Calculated properties

Compound & Symmetry & System & Method & Remark & Result \\
\hline
CaLa2CoO6 & R-3 & - & PBEsol & - & density of electronic states g(E) within roughly 0.4 eV on either side of the Fermi level 0.399 states/eV per atom; spin polarization ratio near the Fermi energy -87.98 %; maximum site-projected spin moment 0.763 μB \\
Au2AgAl & P4/mmm, tetragonal & - & SOGGA & - & calculated band gap Eg 0.00 eV \\
Pt11Al5 & P2/m & neutral Al vacancy (next to 2 Al and 10 Pt), 32-atom cell & r²SCAN+SOC & - & density of electronic states g(E) within roughly 0.4 eV on either side of the Fermi level 0.444 states/eV per atom \\
In3Sn & P4/mmm, tetragonal & substitutional lead impurity at the tin site, 1-in-8 replacement & vdW-DF3-opt2 & - & density of electronic states g(E) within roughly 0.4 eV on either side of the Fermi level 0.479 states/eV per atom \\
Zn4SeS2Te & I-4, tetragonal & - & HSE06 & - & ΔEf -0.81 eV/atom \\
Sc4TiIr5 & P4/mmm, tetragonal & - & r2SCAN & doubtful & density of electronic states g(E) within roughly 0.2 eV on either side of the Fermi level 0.405 states/eV per atom \\
HfZrBi & I4mm, tetragonal & neutral zirconium vacancy, 27-site supercell & r2SCAN & - & avg. 1NN radial relaxation around the defect (+ outward, − inward) -0.030 Å; maximum host-atom displacement Δr_max 0.077 Å \\
Pb3CdSn2S6 & P-1 & neutral Sn-on-Pb antisite (site 1 of 2), 36-atom cell, from the pure elements & BEEF-vdW & doubtful: it includes the strain energy of another functional's geometry & defect formation energy 0.23 eV \\
ordered W0.75Mo0.25C & Imm2, orthorhombic & (100)-oriented surface, slab thickness = 7.2 Å & r²SCAN+SOC & doubtful & density of electronic states g(E) within roughly 0.2 eV on either side of the Fermi level 0.348 states/eV per atom \\
TiRuCoGe & F-43m & neutral Ru vacancy, 32-atom cell, from the pure elements & PET-OMat-S (machine-learned potential) & - & defect formation energy 0.74 eV \\
Cu8P & I4/mmm, tetragonal & (100)-oriented surface, slab thickness = 15.1 Å & HSE06 & - & calculated band gap Eg 0.00 eV \\
SnGe11 & P-4m2, tetragonal & substitutional aluminum impurity at the germanium site (site 1 of 6), 1-in-44 replacement & HSE06 & - & energy of substitution 0.35 eV \\